Computed values

We ran r2SCAN on Ba2NF in R-3m (biaxial ε_∥ = +0.8%, (0001) plane) and found that its atomic volume is 23.1 A^3/atom.

When Te2Se in P63mc is calculated with rVV10 (remark: without LO-TO splitting), the top zone-centre optical mode is 179 cm⁻¹.

When Rb2TeO3 in P321 ((0001) in-plane biaxial strain of +1.5%, no out-of-plane cell relaxation) is calculated with PET-OMAD-S (machine-learned potential) (remark: without LO-TO splitting), the top zone-centre optical mode is 728 cm⁻¹.

We ran RPA@r²SCAN on AlTaO4 in F-43m and found that its ΔH_f is -3.02 eV atom⁻¹.